vdW-DF3-opt1 gives ZnPd5P (space group No. 123) a formation energy from the elements of -0.48 eV/atom.

DFT (r2SCAN) predicts that TaRu5Si4 (space group P4/mmm) has an atomic volume of 13.0 A^3/atom.